{"formula": "a 2-atom Ir cluster on Si(100)-(2×1), with one OH and one H on each dimer, and every OH on the same side of the row", "case": "lowest form found, including any reaction with the surface", "xc": "HSE06+D3(BJ)//r2SCAN+rVV10", "remark": "the same calculation in r2SCAN+rVV10 missed its lab check; an atom lies within the surface; it reacts with the surface, and a lower structure may well be missing", "binding energy per atom relative to isolated adatoms (positive = bound) [eV]": 0.35, "E_bind per atom, free-atom reference (positive = stable) [eV]": 6.08}
{"formula": "Ru_2 on TiN(111) with the next N plane completely substituted by F", "case": "most stable structure found, including reactions with the surface", "xc": "GGA-PBEsol", "remark": "the same calculation in r2SCAN+rVV10 missed its lab check; it reacts with the surface, and a lower structure may well be missing; an idealized termination", "binding energy per atom relative to isolated adatoms (positive = bound) [eV]": 1.11, "per-atom energy with the bulk metal as zero [eV]": 3.23, "E_bind per atom, free-atom reference (positive = stable) [eV]": 4.54}
{"formula": "4-atom Cu nucleus on low-cristobalite SiO2(101) carrying 4.9 Si-H surface species per nm²", "case": "putative global minimum, unreacted with the surface", "xc": "GGA-PBEsol", "remark": "the same calculation in r2SCAN+rVV10 missed its lab check; rests on an intact structure that is metastable against reacting with the surface", "binding energy per atom relative to isolated adatoms (positive = bound) [eV]": 1.98, "adatom detachment energy (one atom, final state an isolated adatom) [eV]": 3.18, "per-atom energy with the bulk metal as zero [eV]": 1.88, "E_bind per atom, free-atom reference (positive = stable) [eV]": 2.19, "binding energy relative to separate adsorbed clusters of 2 and 2 atoms (positive if bound) [eV]": 1.68}